[DFT (r2SCAN)] low-density a-InGaZnO4 (ρ = 4.75 g/cm³), metal with a share of the trapped electrons at interstitial H (charge -1; with two electrons trapped on metals) (remark: such values missed their lab check, which had only other elements; a learned potential made the glass; some sites may ionize in a larger cell; some sites include a lasting rearrangement of the glass; most sites are probably less stable than at charge +1): average magnitude of C_Q = e²qQ/h for ¹¹⁵In over 32 sites where the species is In = 316 MHz, magnitude of the ¹¹⁵In NQCC C_Q, lowest of 32 In-occupied sites = 145 MHz, max. absolute ¹¹⁵In QCC (C_Q, 32 In sites) = 485 MHz, 1σ scatter of absolute ¹¹⁵In C_Q values over 32 sites occupied by In = 85 MHz, average absolute ¹¹⁵In quadrupole coupling constant C_Q for the 6 sites where In is bonded to 2 O = 373 MHz, average absolute ¹¹⁵In quadrupole coupling constant C_Q for the 17 sites where In is bonded to 3 O = 323 MHz